First-principles data

Compound; Case; Method; Remark; Electron affinity (EA) [eV]
Hf3TiSe8; sheet, -0.5% uniaxial strain in its plane, at right angles to a shortest lattice vector; GGA-PBEsol; -; 5.32
HfTiSe6; 2D sheet; HSE06; doubtful; 5.30
BiSbTe3; 2D sheet, biaxially strained in plane by +3%; HSE06@PBE; doubtful; 4.50
ScAsSe2Te; 2D sheet; r²SCAN; doubtful; 5.29
HfZrN2Br2; sheet, +3% uniaxial strain in its plane, at right angles to a shortest lattice vector; GGA-PBEsol; -; 4.50
ScBiSb2Te6; sheet, +0.5% biaxial strain in its plane; GGA-PBEsol; doubtful; 4.06
CdGeCl6; 2D sheet; r2SCAN+rVV10; -; 4.89
Sn2ZnO3; sheet; r²SCAN; doubtful: it relaxed to a cell whose proportions differ from the given one's by over 8%; 2.82
PtSe2; 2D sheet, biaxially strained in plane by -0.75%; GGA-PBEsol; -; 4.31
Mo2SSe3; 2D sheet; GGA-PBEsol; doubtful; 3.73
GeSe; 2D sheet, biaxially strained in plane by +1%; GGA-PBEsol; -; 3.50
BiSbSe3; 2D sheet, ε_xx = +2%, other strain components zero, x ∥ shortest lattice vector; GGA-PBEsol; -; 5.17
PbBi2Te4; sheet; HSE06@PBE; -; 4.16
MnBi2S4; sheet; LDA; -; 5.05
WTiMoS6; 2D sheet, uniaxial strain of +0.5% in the sheet plane, transverse to the shortest primitive vector; PW91; -; 5.90
Hf2SSe3; 2D sheet; GGA-PBEsol; -; 5.10
Bi2Te3; 2D sheet, biaxially strained in plane by +2%; HSE03; -; 4.64
LaScGeI2; 2D sheet, in the unit cell of LaYGeI2; HSE03; doubtful; 4.23
BiSbSTe2; 2D sheet; GGA-PBEsol; doubtful; 4.90
SnMgO2; 2D sheet, biaxially strained in plane by +1%; GGA-PBEsol; -; 2.91
PbO; 2D sheet; PBE0@PBE; -; 1.60
NbSeI2; 2D sheet, biaxially strained in plane by +2.4%; GGA-PBE; -; 4.36
Sb2SeTe2; 2D sheet; PBEsol+SOC; doubtful; 4.83
ZnS; 2D sheet; GGA-PBEsol; -; 3.41
ZrPtS2Se2; 2D sheet; LDA; doubtful; 5.26
MoSeTe; sheet; GGA-PBE; doubtful; 4.23
SnSSe; 2D sheet; HSE03; -; 4.98
GeSSe; 2D sheet, biaxially strained in plane by +1.5%; HSE06; doubtful; 5.82
Sn2SeS3; 2D sheet, biaxially strained in plane by +0.75%; GGA-PBE; -; 5.33
Pt2SSe3; 2D sheet, biaxially strained in plane by +2%; LDA; doubtful; 4.33
InGaSeTe; 2D sheet; HSE06; doubtful; 3.29
WRe2S3Se3; 2D sheet, biaxially strained in plane by +2%; GGA-PBEsol; doubtful; 4.25